Simulation summary

alpha-quartz SiO2 (P3_221), Li–C complex (Li_i–C_Si), global-minimum configuration found for each charge state
functional: r²SCAN
remark: not checked against measurements
relaxation volume of the defect with charge -1, electron chemical potential at the VBM: 24.0 Å3
trace of the relaxation volume tensor for q = -1, EF at the CBM: 9.1 Å3
strain derivative of the defect formation energy, dE_f/dε, for biaxial tension in the (001) plane, q = -1, EF at the VBM: -186 meV/%
rate of change of the formation energy with uniaxial-stress tensile strain along [100], q = -1, Fermi energy at the valence band edge, lowest value over orientations: -101 meV/%
formation energy change per unit tensile strain under [100] uniaxial stress, highest value over orientations, q = -1, EF at the valence band maximum: -40 meV/%

m-ZrO2, Sc–N complex (Sc_Zr–N_O), global-minimum configuration found for each charge state
functional: HSE
remark: the pair may not be bound; not checked against measurements
relaxation volume of the defect with charge -2, electron chemical potential at the VBM: 2.6 Å3
trace of the relaxation volume tensor for q = -2, EF at the CBM: 3.8 Å3
strain derivative of the defect formation energy, dE_f/dε, for biaxial tension in the (001) plane, q = -2, EF at the VBM: -119 meV/%
∂E_form/∂ε for [100] uniaxial loading with free lateral relaxation, tensile strain positive, charge -2, Fermi energy at the VBM: -91 meV/%

cassiterite (SnO2), Ir substitutional on Sn, global-minimum configuration found for each charge state
functional: r²SCAN
remark: not checked against measurements
defect relaxation volume for q = 0: -3.6 Å3

4H-SiC, Mg–Mg complex (Mg_Si–Mg_Si), global-minimum configuration found for each charge state
functional: HSE
remark: the spin is unsure; not checked against measurements
relaxation volume of the defect with charge -1, electron chemical potential at the VBM: 15.2 Å3
trace of the relaxation volume tensor for q = -1, EF at the CBM: 14.9 Å3
strain derivative of the defect formation energy, dE_f/dε, for biaxial tension in the (001) plane, q = -1, EF at the VBM: -386 meV/%
rate of change of the formation energy with uniaxial-stress tensile strain along [100], q = -1, Fermi energy at the valence band edge, lowest value over orientations: -174 meV/%
formation energy change per unit tensile strain under [100] uniaxial stress, highest value over orientations, q = -1, EF at the valence band maximum: -133 meV/%

hexagonal La2O3, Si–N complex (Si_La–N_O), global-minimum configuration found for each charge state
functional: r²SCAN
remark: not checked against measurements
defect relaxation volume for q = 0: -3.1 Å3
rate of change of formation energy with (001) in-plane biaxial tensile strain at charge 0: 228 meV/%
strain sensitivity of the defect formation energy under [100] uniaxial tensile stress, signed minimum over orientations (q = 0): 39 meV/%
strain derivative of the defect formation energy for uniaxial stress along [100] (tensile strain positive), charge state 0, maximum over defect orientations: 46 meV/%

diamond cubic Si, Te–Bi complex (Te_Si–Bi_Si), global-minimum configuration found for each charge state
functional: DD-r2SCAN
defect relaxation volume for q = 0: 25.4 Å3
rate of change of formation energy with (001) in-plane biaxial tensile strain at charge 0: -199 meV/%
strain sensitivity of the defect formation energy under [110] uniaxial tensile stress, signed minimum over orientations (q = 0): -108 meV/%
strain derivative of the defect formation energy for uniaxial stress along [110] (tensile strain positive), charge state 0, maximum over defect orientations: -78 meV/%

zinc blende Si0.5Ge0.5 (F-43m), Au substitutional on Si, chemically ordered alloy, most stable configuration at every charge state
functional: DD-r2SCAN
remark: the spin is unsure; not checked against measurements
defect relaxation volume for q = 0: 5.1 Å3
biaxial strain coefficient of the defect formation energy ((001) plane, tensile positive), lowest value over all orientations, charge state 0: -149 meV/%
upper bound over defect orientations of the formation energy change per unit tensile biaxial strain in the (001) plane, defect charge 0: 21 meV/%
strain sensitivity of the defect formation energy under [110] uniaxial tensile stress, signed minimum over orientations (q = 0): -116 meV/%
strain derivative of the defect formation energy for uniaxial stress along [110] (tensile strain positive), charge state 0, maximum over defect orientations: 10 meV/%

diamond (C), Be–Al complex (Be_C–Al_C), global-minimum configuration found for each charge state
functional: DD-r2SCAN
relaxation volume of the defect with charge -1, electron chemical potential at the VBM: 9.9 Å3
trace of the relaxation volume tensor for q = -1, EF at the CBM: 9.1 Å3
strain derivative of the defect formation energy, dE_f/dε, for biaxial tension in the (001) plane, q = -1, EF at the VBM: -519 meV/%
rate of change of the formation energy with uniaxial-stress tensile strain along [110], q = -1, Fermi energy at the valence band edge, lowest value over orientations: -369 meV/%
formation energy change per unit tensile strain under [110] uniaxial stress, highest value over orientations, q = -1, EF at the valence band maximum: -145 meV/%